crystal, space group, method, result
orthorhombic KAuPuS3, Cmcm, HSE06 hybrid DFT, computed direct band gap 1.46 eV
LiScTiO4, Imma, HSE06 hybrid DFT, computed direct band gap 4.17 eV; computed band gap in the presence of spin-orbit coupling 4.17 eV
trigonal AcGeSbO6, P-31c, HSE06 hybrid DFT, computed direct band gap 5.36 eV; computed band gap in the presence of spin-orbit coupling 5.13 eV; computed lowest direct bandgap including spin-orbit interaction 5.24 eV
orthorhombic FrCeCdSe3, Cmcm, HSE06 hybrid DFT, computed direct band gap 3.00 eV
tetragonal CsRbK2OCl2, I4mm, HSE06 hybrid DFT, computed direct band gap 2.32 eV; computed band gap in the presence of spin-orbit coupling 2.31 eV
tetragonal CsNaU2O7, P4/mmm, HSE06 hybrid DFT, computed direct band gap 3.73 eV; computed band gap in the presence of spin-orbit coupling 2.85 eV; computed lowest direct bandgap including spin-orbit interaction 3.25 eV
monoclinic TlCuTiSe3, P2_1/m, HSE06 hybrid DFT, computed direct band gap 0.96 eV; computed band gap in the presence of spin-orbit coupling 0.77 eV; computed lowest direct bandgap including spin-orbit interaction 0.90 eV
tetragonal AuInSe2, P4_2/m, HSE06 hybrid DFT, computed direct band gap 3.37 eV; computed band gap in the presence of spin-orbit coupling 2.92 eV; computed lowest direct bandgap including spin-orbit interaction 3.31 eV
monoclinic RbNaSO4, P2_1/m, HSE06 hybrid DFT, computed direct band gap 7.31 eV; computed band gap in the presence of spin-orbit coupling 7.03 eV
NaAlO2, P41212, r2SCAN meta-GGA, computed direct band gap 4.42 eV
orthorhombic ordered NbSeI0.5Cl0.5, Imm2, r2SCAN+rVV10, computed direct band gap 0.26 eV; computed band gap in the presence of spin-orbit coupling 0.26 eV
triclinic C16H16NO2Ru, P-1, r2SCAN+rVV10, computed direct band gap 2.64 eV